DFT results

Compound & Space group & Case & Functional & Average volume per atom [Å³/atom] \\
\hline
tetragonal MgZnO$_{2}$ & P$\bar{4}$m2, #115 & at 20 GPa & r²SCAN & 9.8 \\